Simulation summary

thermal ALD of ScSi on Sc/Si-terminated ScSi(010) (axes c < a < b) from Sc(acac)3, then SiHCl3, then H2, doses: 10 Pa for 2 s then 100 Pa for 10 s then 100 Pa for 10 s, with 5 s purges, acac: acetylacetonate
functional: a mean-field microkinetic model on optB88-vdW//rev-vdW-DF2 (worse than guessing on published processes)
remark: this model missed its lab check; the model has no silicide that is richer in Si; the precursor already loosens a ligand as it lands; the model has no sink for the precursor's carbon, so any that stays limits growth; some by-products' volatility is assumed; saturation is unsure, as dense layers rebuild the surface; no growth of ScSi, with solid SiC favoured; that may be false, as this functional puts deposition too far uphill
net Sc growth per cycle at 100 °C: 0.00 atoms/nm²